Simulation summary

Formula; Method; Remark; Result
monolayer GeSe contacted by Sb(0001); r2SCAN+rVV10 with HSE06 band edges; this method failed a lab check: a barrier's change between two contacts, against spectra; "barrier height Φ_Bn 0.995 eV; barrier height Φ_Bp 0.875 eV"
BaTa electrode on a-HfSiO4; r2SCAN meta-GGA; a learned potential made the glass; "Φ_m,vac (separated metal slab) 2.290 eV; ideal work of separation with unrelaxed surfaces 2.152 J/m2"
film of AgInS2(101) on AgInSe2(101); r2SCAN+rVV10 with HSE06 band edges; not checked against measurements; "valence band offset (AgInS2 relative to AgInSe2) -0.37 eV; conduction band offset (AgInS2 relative to AgInSe2) 0.20 eV"
film of AlP(110) on Ge(110); r2SCAN+rVV10 with dielectric-dependent hybrid r2SCAN band edges; -; valence band offset (AlP relative to Ge) -2.02 eV
cubic GeTe(111) covered by TaNi3(001); r2SCAN+rVV10; this method failed a lab check: work of separation; work of separation per unit area 2.14 J/m2
CsF(100) covered by hexagonal MoS2(0001); r2SCAN+rVV10; -; "work of separation per unit area 0.22 J/m2; shortest interfacial contact distance 3.66 Å; interface dipole potential step ΔV 0.06 eV"
BiTaO4(010) covered by V6Si5(110); r2SCAN+rVV10; -; "shortest interfacial contact distance 1.61 Å; interface dipole potential step ΔV 1.63 eV"
Ti2Pd contact to diamond(100); r2SCAN with HSE06 band edges; this method failed its lab check; "barrier height Φ_Bn 3.63 eV; barrier height Φ_Bp 1.66 eV"